With r2SCAN, we obtain for MoGeSi in I4mm a bulk modulus B_0 of 196 GPa.

Calculations on Sc2SnSbTe2 in P-4m2 with r2SCAN+rVV10 yield a bulk modulus B_0 of 69 GPa.

Calculations on BaYAlTiO6 in Cm with r2SCAN yield a bulk modulus B_0 of 147 GPa.

With r2SCAN+rVV10, we obtain for Ba3IrBi in Cmcm a bulk modulus B_0 of 27 GPa.